First-principles data

NaSb₅O₈ (space group P-1, #2) was studied in r2SCAN meta-GGA, where its hull distance equals 0.0 meV per atom, its energy of cohesion equals 4.10 eV/atom, its density ρ equals 5.21 g cm⁻³ and its formation energy with SOC equals -1.474 eV/atom. Experiment gives it a density of 5.36 g/cm³.

V6ZnAl5 (space group Immm) was studied in r2SCAN meta-GGA, where its closest Zn–Al contact distance equals 2.64 angstrom and its closest V–Al contact distance equals 2.65 angstrom.

Within r2SCAN meta-GGA, Ra₂ZnSb₂ (space group Ibam, #72) is found to have a band gap Eg neglecting spin-orbit coupling (r2SCAN) of 0.79 eV.

Within r2SCAN meta-GGA, CrNi₆Ga (space group P4/mmm, #123) is found to have a reflectance at 450 nm of 64 %, a reflectance at 550 nm of 68 %, a reflectance at 633 nm of 70 % and a reflectance at 650 nm of 70 %.

Within r2SCAN+U, Sr₃FeTiO₇ (space group I4mm, #107) is found to have a reflectance at 450 nm of 21 %, a reflectance at 550 nm of 19 %, a reflectance at 633 nm of 16 % and a reflectance at 650 nm of 15 %.

SrMgGa (space group C2/m) was studied in r2SCAN meta-GGA, where its magnitude of CQ(Mg) equals 3.90 MHz, its highest NQR transition frequency for Mg equals 1.05 MHz, its main component Vzz of the EFG tensor at Ga equals -2.43 ×10²¹ V/m², its η of the EFG at Ga equals 0.65, its magnitude of CQ(Ga) equals 10.1 MHz and its highest NQR transition frequency for Ga equals 5.38 MHz.

Within r2SCAN meta-GGA, Mg₂RuIn (space group Imm2, #44) is found to have a resistivity–mean free path product along the worst axis of 61.8 ×10⁻¹⁶ Ω m².

NiPt3 (space group P-6m2) was studied in r2SCAN meta-GGA, where its rigidity modulus equals 53.8 GPa, its modulus of elasticity in tension equals 150 GPa, its Poisson's coefficient ν equals 0.40, its density ρ equals 18.5 g cm⁻³, its bulk modulus −V(∂P/∂V) equals 240 GPa and its universal elastic anisotropy index equals 2.4.

Within HSE06 hybrid DFT, NaAgTcF₆ (space group P-31c, #163) is found to have a calculated smallest direct gap of 4.04 eV.

Y₆NiSn₂ (space group P-62m, #189) was studied in r2SCAN meta-GGA, where its closest Y–Ni contact distance equals 2.84 angstrom and its closest Y–Sn contact distance equals 3.25 angstrom.

Cu₄AgAu (space group F-43m, #216) was studied in r2SCAN meta-GGA, where its DOS at the Fermi level equals 0.30 per eV per atom.

Within r2SCAN+U, Cu₂CrF₆ (space group Pnnm, #58) is found to have a volume magnetization μ0M of 0.20 T and a spin polarisation P(EF) of 100 %.

Within r2SCAN meta-GGA, CaPt₂Sb₂ (space group P2₁/m, #11) is found to have a volume of 22.7 Å³ per atom.

Within r2SCAN meta-GGA, Sr₃In₈Ge₃ (space group Immm, #71) is found to have a reflectance at 450 nm of 67 %, a reflectance at 550 nm of 66 %, a reflectance at 633 nm of 66 % and a reflectance at 650 nm of 66 %.

Ba₂CuF₆ (space group I4/mmm, #139) was studied in r2SCAN meta-GGA, where its conduction-band effective mass equals 5.70 m₀.

Within r2SCAN meta-GGA, BaY₄Au₅ (space group P4/mmm, #123) is found to have a small-sphere absorption in water over the 400–700 nm range of 29 μm²/μm³ and a small-sphere absorption in water over the 700–1350 nm range of 7.2 μm²/μm³.

Within r2SCAN meta-GGA, 121Sb Mössbauer spectroscopy of BaZnSbF₇ (space group P2₁/c, #14) is found to have an isomer shift (IS) at the Sb site relative to InSb of -8.94 mm/s, a Sb Mössbauer quadrupole coupling constant e²qQ of 9.89 mm/s, a main component Vzz of the EFG tensor at Sb of -22.6 ×10²¹ V/m² and a η of the EFG at Sb of 0.24.

BaNi6B4 (space group P-3m1) was studied in r2SCAN meta-GGA, where its DOS at the Fermi level equals 0.51 per eV per atom.

Within r2SCAN+rVV10, C₁₂H₁₀BiBr₃N₂ (space group P-1, #2) is found to have a closest H–C contact distance of 1.08 angstrom, a closest N–C contact distance of 1.34 angstrom, a minimum C–C interatomic distance of 1.35 angstrom, a closest N–Bi contact distance of 2.53 angstrom, a closest Bi–Br contact distance of 2.70 angstrom and a closest H–Br contact distance of 2.77 angstrom.

SrLaCu₂As₂ (space group P-3m1, #164) was studied in r2SCAN meta-GGA, where its volume equals 21.9 Å³ per atom.

Within r2SCAN meta-GGA, NbAgAu (space group P4/nmm, #129) is found to have a volume of 17.5 Å³ per atom.

Within r2SCAN+U+rVV10, RbK₂VBr₆ (space group R3, #146) is found to have an electron density-of-states effective mass of 5.0 m₀, a conduction-band effective DOS at 300 K of 2.8e+20 cm⁻³, an energy offset of the next same-spin conduction band of 1.22 eV, an E_CBM(opposite spin) − E_CBM of 1.22 eV, a valence-band hole effective mass of 14 m₀ and a valence band DOS mass of 12 m₀.

EuPdSi (space group P2₁3, #198) was studied in r2SCAN meta-GGA, where its volume equals 22.1 Å³ per atom.

ScPdAu6 (space group C2/m) was studied in r2SCAN meta-GGA (remark: metallic, and in good metals electrons carry most of the heat), where its B/G equals 4.93, its P-wave velocity VP equals 3.43 km s⁻¹, its transverse acoustic velocity equals 1.37 km s⁻¹, its mean sound velocity vm equals 1.55 km s⁻¹, its Debye temperature θD equals 179 K and its minimum lattice thermal conductivity equals 0.51 W m-1 K-1.

Sc₂InAl (space group Cmmm, #65) was studied in r2SCAN meta-GGA, where its average Bader volume per Sc atom equals 13.3 Å3, its average Bader volume per In atom equals 29.9 Å3 and its average Bader volume per Al atom equals 26.8 Å3.

CsMgPO4 (space group Pnma) was studied in r2SCAN meta-GGA, where its average Bader volume per Cs atom equals 37.0 Å3, its average Bader volume per Mg atom equals 5.0 Å3, its average Bader volume per P atom equals 2.7 Å3 and its average Bader volume per O atom equals 18.4 Å3.

Sr₂LaSe₃ (space group P-3m1, #164) was studied in r2SCAN+rVV10, where its volume equals 29.4 Å³ per atom.

TlTmCdCl6 (space group P-31c) was studied in r2SCAN+rVV10, where its conduction-band effective mass equals 0.74 m₀.

Within r2SCAN meta-GGA, SrAu₅Al₃ (space group Cmcm, #63) is found to have a real permittivity ε′ at 633 nm of -13 and an imaginary permittivity ε″ at 633 nm of 20.

Within r2SCAN meta-GGA, Hf₆RuRh₅ (space group Cmmm, #65) is found to have an interband ε2 at 3 eV of 10 and an interband ε2 at 5 eV of 13.

Sr₂In₇Ge (space group P-4m2, #115) was studied in r2SCAN meta-GGA, where its wavelength of the reflectance dip equals 580 nm and its R_min at the reflectivity dip equals 55 %.

Within r2SCAN meta-GGA, BaNiSi₃ (space group Cmcm, #63) is found to have a small-sphere absorption in water over the 400–700 nm range of 14 μm²/μm³ and a small-sphere absorption in water over the 700–1350 nm range of 5.0 μm²/μm³.